DFT results

r2SCAN+SOC gives Cs₂UO₂F₄ (space group C2/m) a spin splitting of the valence band of 0.00 meV, a valence-band spin-splitting coefficient α of 0.00 eV Å, a conduction-band spin splitting Δ_c of 0.00 meV and a spin-splitting parameter α of the conduction band of 0.00 eV Å.